DFT results

When NaNbSe3 in R-3 is calculated with HSE06, the calculated direct gap Eg,dir is 1.775 eV.

When 3R-MoS2 in R3m (+1% uniaxial strain along [1-100]) is calculated with rSCAN, the calculated direct gap Eg,dir is 1.849 eV.

We ran PBE0 on zinc silicate in I-42m and found that its calculated direct gap Eg,dir is 5.863 eV. Experiment gives Zn2SiO4 (willemite, R-3) a band gap of 5.4 eV.

When RbBrF2 in P6_3/mmc is calculated with TPSS, the calculated direct gap Eg,dir is 3.342 eV.

We ran HSE06 on Na2SiS3 in Cmc21 and found that its calculated direct gap Eg,dir is 4.289 eV.

We ran LDA on BeCdGe2P4 in I-4 and found that its calculated direct gap Eg,dir is 1.123 eV.

We ran HISS on Sr2CN2F2 in P-3m1 (+0.5% uniaxial strain along [1-100]) and found that its calculated direct gap Eg,dir is 5.566 eV, its total energy per atom referenced to zero strain is 0.097 meV/atom and its stress along the uniaxial loading direction (positive for tension) is 0.371 GPa.

We ran r2SCAN on NaLiMgTe2 in P3m1 and found that its calculated direct gap Eg,dir is 2.562 eV.

We ran HSE06 on Mg2CdZn3O6 in P3m1 (+1.6% biaxial strain in the (10-10) plane) and found that its calculated direct gap Eg,dir is 2.794 eV.

We ran r2SCAN+rVV10+SOC on KTlS in P2_1/m and found that its calculated direct gap Eg,dir is 1.976 eV.

We ran PBE0 on AlBAs2 in R3m (at 10 GPa) and found that its calculated direct gap Eg,dir is 2.298 eV.

We ran r2SCAN+D4 on B2NP in P-4m2 (ε_[001] = +1%, uniaxial) and found that its calculated direct gap Eg,dir is 0.724 eV.

We ran LDA on LiCaP in P6_3/mmc and found that its calculated direct gap Eg,dir is 1.331 eV.

When B4P3N in Imm2 ((010) in-plane biaxial strain of +2%) is calculated with HSE06, the calculated direct gap Eg,dir is 1.205 eV.

When Sr2Y2AgAuSe2Te4 in Amm2 is calculated with HSE06, the calculated direct gap Eg,dir is 1.775 eV.

When TlInZnSiTe4 in I222 (+1% uniaxial strain along [100]) is calculated with HSE06, the calculated direct gap Eg,dir is 0.630 eV, the total energy per atom referenced to zero strain is 0.529 meV/atom and the stress along the uniaxial loading direction (positive for tension) is 0.545 GPa.